| compound | space group | theory | remark | result | measured |
|---|---|---|---|---|---|
| TaVNiPt5 | P4/mmm | r2SCAN | - | maximum on-site magnetic moment 1.99 μ_B; μ_0M_s 0.21 T; abs((N_↑ − N_↓)/(N_↑ + N_↓)) at E_F 76 %; lowest energy among non-FM spin configurations, referenced to FM 10.5 meV per magnetic atom | - |
| Ag7CuMnGa7O8S8 | P1, no. 1 | r2SCAN | - | maximum on-site magnetic moment 3.50 μ_B; μ_0M_s 0.00 T; lowest energy among non-FM spin configurations, referenced to FM -1 meV per magnetic atom | - |
| NiAlO(AsO4) | P-1, no. 2 | r²SCAN+U | - | maximum on-site magnetic moment 1.71 μ_B; μ_0M_s 0.00 T; lowest energy among non-FM spin configurations, referenced to FM -4 meV per magnetic atom | - |
| CeCmO4 | P4/mmm | r2SCAN | - | maximum on-site magnetic moment 5.79 μ_B; μ_0M_s 0.00 T; lowest energy among non-FM spin configurations, referenced to FM -14 meV per magnetic atom | - |
| zinc-blende CoO | - | r²SCAN+U+rVV10 | - | maximum on-site magnetic moment 2.43 μ_B; μ_0M_s 0.00 T; lowest energy among non-FM spin configurations, referenced to FM -95.2 meV per magnetic atom | CoO (rock salt, Fm-3m): ordered moment = 3.7 μB (for Co) |
| Zr4Co7Sn4 | I-42m | r2SCAN | the magnetic order is undecided | maximum on-site magnetic moment 1.40 μ_B; μ_0M_s 0.32 T; abs((N_↑ − N_↓)/(N_↑ + N_↓)) at E_F 0.00 %; lowest energy among non-FM spin configurations, referenced to FM 1 meV per magnetic atom | - |
| Sr5Si3F | I4/mcm, no. 140 | r2SCAN | - | maximum on-site magnetic moment 0.09 μ_B; μ_0M_s 0.04 T; abs((N_↑ − N_↓)/(N_↑ + N_↓)) at E_F 67 %; lowest energy among non-FM spin configurations, referenced to FM 9 meV per magnetic atom | - |
| LiB6N4 | P-3 | r2SCAN | the magnetic order is undecided | maximum on-site magnetic moment 0.02 μ_B; μ_0M_s 0.01 T; abs((N_↑ − N_↓)/(N_↑ + N_↓)) at E_F 59 % | - |
| CsBa4Sr2TiRu4O18 | P-3m1 | r²SCAN+rVV10 | the magnetic order is undecided | maximum on-site magnetic moment 1.31 μ_B; μ_0M_s 0.03 T; abs((N_↑ − N_↓)/(N_↑ + N_↓)) at E_F 100 %; lowest energy among non-FM spin configurations, referenced to FM -137 meV per magnetic atom | - |
| FeAl2Te4 | R-3m, no. 166 | r²SCAN+rVV10 | - | maximum on-site magnetic moment 3.35 μ_B; μ_0M_s 0.00 T; lowest energy among non-FM spin configurations, referenced to FM -49 meV per magnetic atom | - |
| NaHf2V2Ge2O | P4/nmm, no. 129 | r2SCAN | - | maximum on-site magnetic moment 0.91 μ_B; μ_0M_s 0.00 T; abs((N_↑ − N_↓)/(N_↑ + N_↓)) at E_F 0.00 %; lowest energy among non-FM spin configurations, referenced to FM -13 meV per magnetic atom | - |
| MnPd4In | Cmcm, no. 63 | r2SCAN | - | maximum on-site magnetic moment 4.18 μ_B; μ_0M_s 0.00 T; abs((N_↑ − N_↓)/(N_↑ + N_↓)) at E_F 0.00 %; lowest energy among non-FM spin configurations, referenced to FM -18 meV per magnetic atom | - |
| HfZr3TiTcSe12 | P1 | r²SCAN+rVV10 | - | maximum on-site magnetic moment 2.03 μ_B; μ_0M_s 0.00 T; lowest energy among non-FM spin configurations, referenced to FM -27 meV per magnetic atom | - |
| Cd10Ga3O16 | R-3m, no. 166 | r2SCAN | the magnetic order is undecided | maximum on-site magnetic moment 0.22 μ_B; μ_0M_s 0.09 T; abs((N_↑ − N_↓)/(N_↑ + N_↓)) at E_F 98 %; lowest energy among non-FM spin configurations, referenced to FM 1 meV per magnetic atom | - |
| MnSc14HfO24 | P-1 | r2SCAN | the magnetic order is undecided | maximum on-site magnetic moment 4.20 μ_B; μ_0M_s 0.12 T; lowest energy among non-FM spin configurations, referenced to FM 0.0 meV per magnetic atom | - |
| NiNb7V7AsO32 | P1, no. 1 | r²SCAN+U | - | maximum on-site magnetic moment 1.66 μ_B; μ_0M_s 0.02 T; lowest energy among non-FM spin configurations, referenced to FM -2 meV per magnetic atom | - |
| Cu3WO6 | Pa-3, no. 205 | r²SCAN+U | - | maximum on-site magnetic moment 0.68 μ_B; μ_0M_s 0.00 T; lowest energy among non-FM spin configurations, referenced to FM -15 meV per magnetic atom | - |
| V2O3 | C2/c | r²SCAN+U | the magnetic order is undecided | maximum on-site magnetic moment 1.46 μ_B; μ_0M_s 0.00 T | ordered moment = 1.2 μB (monoclinic, for V, antiferromagnetic phase) |
| Ni6TiO8 | Cmcm | HSE06 | - | maximum on-site magnetic moment 1.69 μ_B; μ_0M_s 0.00 T; lowest energy among non-FM spin configurations, referenced to FM -88 meV per magnetic atom | - |
| RuZn3 | I4/mmm, no. 139 | r2SCAN | - | maximum on-site magnetic moment 0.50 μ_B; μ_0M_s 0.10 T; abs((N_↑ − N_↓)/(N_↑ + N_↓)) at E_F 3 %; lowest energy among non-FM spin configurations, referenced to FM 12.5 meV per magnetic atom | - |
| Co2AlGe | Fm-3m, no. 225 | r2SCAN | - | maximum on-site magnetic moment 0.80 μ_B; μ_0M_s 0.34 T; abs((N_↑ − N_↓)/(N_↑ + N_↓)) at E_F 43 %; lowest energy among non-FM spin configurations, referenced to FM 54 meV per magnetic atom | - |
| Pd33Se4 | Amm2 | r²SCAN+rVV10 | the magnetic order is undecided | maximum on-site magnetic moment 0.45 μ_B; μ_0M_s 0.16 T; abs((N_↑ − N_↓)/(N_↑ + N_↓)) at E_F 55 %; lowest energy among non-FM spin configurations, referenced to FM 0.0 meV per magnetic atom | - |
| Li2Ni31O32 | P-3m1 | r²SCAN+U | - | maximum on-site magnetic moment 1.67 μ_B; μ_0M_s 0.04 T; lowest energy among non-FM spin configurations, referenced to FM -105 meV per magnetic atom | - |
| LaGdBi30O16Se32 | Pm, no. 6 | r²SCAN+rVV10 | the magnetic order is undecided | maximum on-site magnetic moment 6.97 μ_B; μ_0M_s 0.04 T; lowest energy among non-FM spin configurations, referenced to FM 0.0 meV per magnetic atom | - |